Calculated properties

BaLa2SnO6 in R3 (+3% uniaxial strain along [0001]) was studied in r²SCAN, where its E_strain equals 3.191 meV atom⁻¹ and its σ (uniaxial, tension positive) equals 2.051 GPa.